Simulation summary

1. Br₆CaRbSb [P312]: r2SCAN+rVV10 average Rb Bader charge 0.86 e, average Ca Bader charge 1.56 e, average Sb Bader charge 1.46 e, average Br Bader charge -0.65 e
2. CoNb₂S₄ [Pnnm]: DFT-r2SCAN average Co Bader charge 0.85 e, average Nb Bader charge 1.55 e, average S Bader charge -0.99 e
3. B₄BiH₃O₉ [P-1]: r2SCAN+rVV10 average Bi Bader charge 2.09 e, average H Bader charge 0.65 e, average B Bader charge 2.43 e, average O Bader charge -1.53 e
4. AlAu₃Ba₃ [C2/m]: DFT-r2SCAN average Ba Bader charge 1.20 e, average Au Bader charge -1.59 e, average Al Bader charge 1.18 e
5. TlCeAlS4 [P21/m]: r2SCAN+rVV10 average Tl Bader charge 0.70 e, average Ce Bader charge 1.98 e, average Al Bader charge 2.34 e, average S Bader charge -1.26 e
6. La3Ga3Al [C2/m]: DFT-r2SCAN average La Bader charge 1.24 e, average Ga Bader charge -1.38 e, average Al Bader charge 0.43 e
7. Ga₅Pt₂Ti₄ [P2/m]: DFT-r2SCAN average Ti Bader charge 1.28 e, average Pt Bader charge -1.38 e, average Ga Bader charge -0.47 e
8. Cs4Rb3NaCl8 [R-3m]: r2SCAN+rVV10 average Cs Bader charge 0.85 e, average Rb Bader charge 0.85 e, average Na Bader charge 0.91 e, average Cl Bader charge -0.86 e
9. FeNb₂Se₄ [C2/m]: DFT-r2SCAN average Fe Bader charge 0.95 e, average Nb Bader charge 1.34 e, average Se Bader charge -0.91 e
10. Ag₂Ca₅Sn [I4/mcm]: DFT-r2SCAN average Ca Bader charge 1.29 e, average Ag Bader charge -1.84 e, average Sn Bader charge -2.76 e
11. Cu₂Pd₂V [C2/m]: DFT-r2SCAN average V Bader charge 1.22 e, average Pd Bader charge -0.56 e, average Cu Bader charge -0.05 e
12. CoCr₂Ir₅ [Amm2]: DFT-r2SCAN average Cr Bader charge 1.07 e, average Co Bader charge 0.34 e, average Ir Bader charge -0.50 e
13. Ba2Sr2Ag3 [C2/m]: DFT-r2SCAN average Ba Bader charge 1.11 e, average Sr Bader charge 0.99 e, average Ag Bader charge -1.40 e
14. Au₃Ga₄La [P4/mmm]: DFT-r2SCAN average La Bader charge 1.69 e, average Au Bader charge -1.18 e, average Ga Bader charge 0.47 e
15. C₁₆H₁₃FN₂O₂ [P-1]: r2SCAN+rVV10 average C Bader charge 0.26 e, average H Bader charge 0.13 e, average O Bader charge -1.20 e, average N Bader charge -1.34 e, average F Bader charge -0.69 e
16. BaCd(SO4)2 [C2/m]: DFT-r2SCAN average Ba Bader charge 1.73 e, average Cd Bader charge 1.51 e, average S Bader charge 4.08 e, average O Bader charge -1.43 e
17. MgRuIrO6 [P-31c]: DFT-r2SCAN average Mg Bader charge 1.76 e, average Ru Bader charge 2.12 e, average Ir Bader charge 2.04 e, average O Bader charge -0.99 e
18. BP₂Ti₆ [P-62m]: DFT-r2SCAN average Ti Bader charge 1.06 e, average B Bader charge -2.20 e, average P Bader charge -2.07 e
19. GePdTi [P6₃mc]: DFT-r2SCAN average Ti Bader charge 1.43 e, average Pd Bader charge -1.04 e, average Ge Bader charge -0.39 e
20. AuPd₃Zn₈ [C2/m]: DFT-r2SCAN average Pd Bader charge -0.54 e, average Au Bader charge -0.74 e, average Zn Bader charge 0.29 e
21. F₁₃V₆ [P-1]: r2SCAN+U average V Bader charge 1.71 e, average F Bader charge -0.79 e
22. K4BiH [Cmcm]: r2SCAN+rVV10 average K Bader charge 0.72 e, average Bi Bader charge -2.08 e, average H Bader charge -0.78 e
23. AgAlGa [I4mm]: DFT-r2SCAN average Ag Bader charge -0.44 e, average Ga Bader charge -0.25 e, average Al Bader charge 0.69 e
24. RbAuPaTe3 [Cmcm]: r2SCAN+rVV10 average Rb Bader charge 0.79 e, average Au Bader charge -0.41 e, average Pa Bader charge 1.91 e, average Te Bader charge -0.76 e
25. FeO₆Ra₂Ta [Fm-3m]: r2SCAN+U average Ra Bader charge 1.62 e, average Fe Bader charge 1.93 e, average Ta Bader charge 2.94 e, average O Bader charge -1.35 e
26. O₅PPbSb [P-1]: DFT-r2SCAN average Pb Bader charge 1.51 e, average Sb Bader charge 2.03 e, average P Bader charge 3.86 e, average O Bader charge -1.48 e
27. InP₂RbS₇ [C2]: r2SCAN+rVV10 average Rb Bader charge 0.87 e, average In Bader charge 1.47 e, average P Bader charge 1.61 e, average S Bader charge -0.79 e
28. NbPd9In2 [P4/mmm]: DFT-r2SCAN average Nb Bader charge 1.55 e, average Pd Bader charge -0.35 e, average In Bader charge 0.82 e
29. ordered Ba₀.₇₅Sr₁.₂₅CuCoO₆ [Cm]: r2SCAN+U average Ba Bader charge 1.59 e, average Sr Bader charge 1.64 e, average Cu Bader charge 1.41 e, average Co Bader charge 1.73 e, average O Bader charge -1.06 e
30. SnTi₃ [Pm-3m]: DFT-r2SCAN average Ti Bader charge 0.61 e, average Sn Bader charge -1.82 e
31. Pd₂Ta [Immm]: DFT-r2SCAN average Ta Bader charge 1.34 e, average Pd Bader charge -0.67 e
32. CEu₂O₇V [P-1]: DFT-r2SCAN average Eu Bader charge 1.98 e, average V Bader charge 2.23 e, average C Bader charge 2.38 e, average O Bader charge -1.22 e